DFT results

RbO4Cl (Cmcm) / MACE-MPA-0 (machine-learned potential) / formation energy -0.83 eV/atom [measured: RbO4Cl (Pnma): formation enthalpy = -437.19 kJ/mol (298 K)]
Cu-Ni-Sn compound CuNiSn2 (P-3m1) / SevenNet-0 (machine-learned potential) / formation energy -0.16 eV/atom
Fe4O3F5 (Cmcm) / PBE+U / formation energy -2.21 eV/atom
Y3Si6N11 (P4bm) / PBE+rVV10L (remark: doubtful: it includes the strain energy of another functional's geometry) / formation energy -1.40 eV/atom
scandium gallium magnesium oxide ScGaMgO4 (R3m) / DFT-PBE / formation energy -2.69 eV/atom
cesium gallium vanadium phosphide Cs4GaVP4 (I222) / SevenNet-0 (machine-learned potential) / formation energy -0.47 eV/atom
HfSi3CGe3 (Pmm2) / DFT-r2SCAN (remark: doubtful: it includes the strain energy of another functional's geometry) / formation energy 0.07 eV/atom
InLi3H8N4 (I-4) / PET-MAD-S 1.6 (machine-learned potential) / formation energy -0.36 eV/atom
gallium scandium indium nitride GaScInN3 (P3m1) / SevenNet-l3i5 (machine-learned potential) / formation energy -0.52 eV/atom
tin hafnium sulfide SnHfS4 (P3m1) / rVV10 (remark: doubtful: it includes the strain energy of another functional's geometry) / formation energy -1.09 eV/atom
Mn-Au-Zn compound Mn2AuZn (P4/mmm) / DFT-PBE (remark: doubtful: it includes the strain energy of another functional's geometry) / formation energy 0.05 eV/atom
platinum indium arsenide Pt2InAs (Pmn2_1) / DFT-PBEsol (remark: doubtful: it includes the strain energy of another functional's geometry) / formation energy -0.39 eV/atom
PtCoO2 delafossite / DFT-PBE (remark: doubtful: it includes the strain energy of another functional's geometry) / formation energy -0.78 eV/atom
Sc4TiN4P (Cm) / DFT-PBEsol / formation energy -1.81 eV/atom
HgBrI (P-4m2) / PBE+D3(BJ) / formation energy -0.60 eV/atom
platinum beryllium silicide Pt2BeSi (Fm-3m) / DFT-PBEsol / formation energy -0.52 eV/atom
Si3C2Sn (P3m1) / rev-vdW-DF2 / formation energy 0.15 eV/atom
PdPt5GeSi5 (Pm) / DFT-r2SCAN (remark: doubtful: it includes the strain energy of another functional's geometry) / formation energy -0.54 eV/atom
CdHg3Te4 (Cm) / DFT-PBE (remark: doubtful: it includes the strain energy of another functional's geometry) / formation energy -0.25 eV/atom
hafnium vanadium titanium nitride HfVTiN3 (P-3m1), P-3m1 site ordering, fraction of unlike pairs = 33% / PET-OMat-S (machine-learned potential) / formation energy -1.51 eV/atom
Mn-Rh-Pd compound Mn2RhPd (P4/mmm) / PET-OMat-S (machine-learned potential) (remark: not the ground state) / formation energy -0.21 eV/atom
manganese vanadium antimonide MnVSb2 (P-3m1) / DFT (LDA) (remark: doubtful: it includes the strain energy of another functional's geometry) / formation energy 0.12 eV/atom
Ge3Ti5C5Sn3 (P3m1) / PET-OMAD-S (machine-learned potential) (remark: doubtful: it includes the strain energy of another functional's geometry) / formation energy 0.31 eV/atom
ZrSiO4 (F-43m) / WC (remark: doubtful: it includes the strain energy of another functional's geometry) / formation energy -3.01 eV/atom [measured: ZrSiO4 (phase not stated): formation enthalpy = -3.5125 eV/atom (298 K)]
Ba-Pb compound BaPb (Cmcm) / DFT-PBE (remark: doubtful: it includes the strain energy of another functional's geometry) / formation energy -0.60 eV/atom [measured: formation enthalpy = -0.781 eV/atom (298 K)]
ordered Ta0.5Nb0.5C (P-3m1) / SevenNet-l3i5 (machine-learned potential) / formation energy -0.22 eV/atom
IrNi3GeSi3 (Pm) / DFT-PBEsol / formation energy -0.56 eV/atom
tin zinc selenide Sn2ZnSe3 (P-3m1) / SCAN (remark: doubtful: it includes the strain energy of another functional's geometry) / formation energy -0.36 eV/atom
magnesium lead zinc telluride MgPb3Zn2Te6 (P3m1) / BLYP / formation energy -0.52 eV/atom
Ta-Rh-Co compound TaRhCo2 (P4/mmm) / DFT-PBE (remark: doubtful: it includes the strain energy of another functional's geometry) / formation energy -0.32 eV/atom
Ni-Cu compound Ni3Cu5 (P2/m) / DFT-PBE / formation energy 0.03 eV/atom
europium thallium carbide Eu7Tl3C2 (Cmmm) / PBE+U / formation energy 0.01 eV/atom